Computed values

alpha-germanium nitride, -0.75% strain applied along the [1-100] axis
functional: PET-OMAD-S (machine-learned potential)
V/N: 12.4 Å3/atom

Mn2PI (R-3m)
functional: DFT-PBEsol
remark: not the ground state
total magnetic moment per atom: 1.32 μB/atom

ZrHf2S4Se2 (P3m1)
functional: PBE+D3(BJ)
V/N: 22.5 Å3/atom

Zr3Al (Pm-3n)
functional: DFT-PBEsol
ΔEf: -0.26 eV/atom

MnCrNiO4 (Cmcm)
functional: DFT-r2SCAN
maximum local spin moment: 4.480 μB

MgZn3O4 (Amm2), +2.25% strain applied along the [001] axis
functional: DFT-PBE
a-axis lattice constant: 3.268 Å
cell length b: 7.894 Å
lattice constant c: 8.082 Å
crystal density: 4.531 g cm⁻³
mean nearest-neighbor separation: 1.975 Å
minimum distance from O to its nearest neighbors: 1.971 Å

TiSnSe4 (P2/m)
functional: r2SCAN+rVV10
remark: doubtful: it includes the strain energy of another functional's geometry
ΔEf: -0.79 eV/atom

Co5SbO8 (R-3m)
functional: PBE+U
total magnetic moment per atom: 0.14 μB/atom

InGa2Al3N6 (Cm)
functional: DFT-PBE
calculated lowest direct bandgap: 1.966 eV

PbZnSTe (P4/mmm)
functional: optB88-vdW
V/N: 27.1 Å3/atom

ScCu2GaO4 (P-3m1), -3% biaxial strain in the (0001) plane
functional: DFT-PBEsol
calculated energy gap: 1.17 eV

LaAgO2 (R-3m)
functional: SevenNet-l3i5 (machine-learned potential)
bulk modulus B: 95 GPa

LaPt5 (P6/mmm)
functional: DFT-PBE
remark: doubtful
DOS within ~0.2 eV of EF: 0.746 states/eV per atom

SnGeSi2O8 (P1), -3% isotropic strain within the (001) plane
functional: DFT-PBE
calculated lowest direct bandgap: 3.109 eV

NaInCl4 (R-3m), at 1.5 GPa
functional: DFT-PBEsol
CBM effective mass: 0.43 mₑ

Ba2LaTaO6 (R-3)
functional: PET-OMat-S (machine-learned potential)
V/N: 16.6 Å3/atom